DFT results

When BaCa2Mg2 [P4/mbm] is calculated with r²SCAN, the DOS(EF) is 0.90 per eV per atom.
When Th2OsZn [P21/m] is calculated with r²SCAN, the DOS(EF) is 0.67 per eV per atom.
We ran r²SCAN on Pd6AgAs [C2/m] and found that its DOS(EF) is 0.52 per eV per atom.
We ran r²SCAN on Rh5CuZn4 [P4/mmm] and found that its DOS(EF) is 0.80 per eV per atom.
We ran r2SCAN+rVV10 on In2GaSnSe6 [C2/c] and found that its DOS(EF) is 0.17 per eV per atom.
We ran r²SCAN on HfNb3Ru4 [Pmmm] and found that its DOS(EF) is 0.98 per eV per atom.
We ran r²SCAN on NiPd6Zn5 [Cmmm] and found that its DOS(EF) is 0.32 per eV per atom.
When La6Sb3As2Se [C2/m] is calculated with r2SCAN+rVV10, the DOS(EF) is 0.22 per eV per atom.
We ran r²SCAN on Ti4CuGa5 [P4/m] and found that its DOS(EF) is 0.59 per eV per atom.
We ran r²SCAN on Nb3NiB7 [Cmcm] and found that its DOS(EF) is 0.33 per eV per atom.
We ran r²SCAN on BaCu2Ga3 [P6/mmm] and found that its DOS(EF) is 0.32 per eV per atom.
When Cr4As3 [Cm] is calculated with r²SCAN, the DOS(EF) is 0.36 per eV per atom.
We ran r²SCAN on Y2Cu4Zn5 [Immm] and found that its DOS(EF) is 0.41 per eV per atom.
We ran r²SCAN on Na4Yb2GeP4 [Cc] and found that its DOS(EF) is 0.40 per eV per atom.
When IrPd2In4 [I4/mmm] is calculated with r²SCAN, the DOS(EF) is 0.58 per eV per atom.
When Mg2PdSi2 [P4/mbm] is calculated with r²SCAN, the DOS(EF) is 0.30 per eV per atom.
When CaSn7 [Fm-3m] is calculated with r²SCAN, the DOS(EF) is 0.36 per eV per atom.
We ran r2SCAN+U on Ag2BiCuF8 [P-1] and found that its DOS(EF) is 0.37 per eV per atom.
When IrPdPt2 [P4/mmm] is calculated with r²SCAN, the DOS(EF) is 1.47 per eV per atom.
When ScHf3Zr3 [P63/m] is calculated with r²SCAN, the DOS(EF) is 0.62 per eV per atom.
When CsRuOsO6 [Imma] is calculated with r²SCAN, the DOS(EF) is 0.22 per eV per atom.
When Yb7Ni4InGe12 [P4/m] is calculated with r²SCAN, the DOS(EF) is 0.87 per eV per atom.
We ran r²SCAN on MnFeRh6 [P4/mmm] and found that its DOS(EF) is 0.88 per eV per atom.
We ran r²SCAN on Hf4BiSbP2 [P-6m2] and found that its DOS(EF) is 0.22 per eV per atom.